TASK on r2SCAN geometries run on 3C-SiC (space group F-43m) with 1.56% of the C atoms replaced by In (7.6×10²⁰ cm⁻³), periodic dopants in the neutral charge state, lattice vectors of the r2SCAN-relaxed undoped host, spin-orbit effects omitted (remark: not checked against measurements) finished: computed mean energy of the majority-spin In p level in the gap (above the valence band edge) = 1.47 eV, computed bottom of the majority-spin In p level in the gap (above the valence band edge) = 1.09 eV, computed top of the majority-spin In p level in the gap (above the valence band edge) = 1.77 eV, majority-spin In p gap-state occupancy = 100 %, share on In of the majority-spin In p level in the gap = 31 %